the gas-phase reaction MnCp(CO)2(N2) → MnCp(CO)(N2) + CO was studied in PBE0-D3(BJ), where its Mn-C bond length to the leaving ligand in the reactant equals 1.779 Å, its total Mayer-Wiberg bond order to the leaving ligand equals 1.02, its relaxed force constant (1/compliance constant) of the scissile bond equals 322 N/m, its Bader fragment charge of the leaving ligand before dissociation equals -0.25 e and its bond snapping energy (electronic, unrelaxed fragments) equals 228 kJ/mol.
Within r2SCAN+rVV10//rev-vdW-DF2, the loss of one H atom from adsorbed CH<sub>3</sub>CH<sub>2</sub>CHCH<sub>2</sub> to the Rh(211) surface, leaving CH<sub>3</sub>CHCHCH<sub>2</sub>* and H* (remark: the same calculation in rev-vdW-DF2 missed its lab check; the slab's lower magnetic state isn't used) is found to have a forward barrier E<sub>a</sub>,fwd, referenced to the adsorbed reactant of 0.15 eV and an E<sub>TS</sub> − E(gas-phase reactant) of -1.97 eV.